DFT results

[PBEsol] C3A (Ca3Al2O6) in I4/mmm: min. optical phonon freq. at Γ (imag. as negative) = 124.5 cm⁻¹, relative permittivity ε_r (electronic contribution, averaged over directions) = 3.687, zero-frequency electronic refractive index (directional average) = 1.920, birefringence Δn (n_e − n_o) = 0.031; vs measured: Ca3Al2O6 (cubic, Pa-3): refractive index 1.71 (clinker mineral)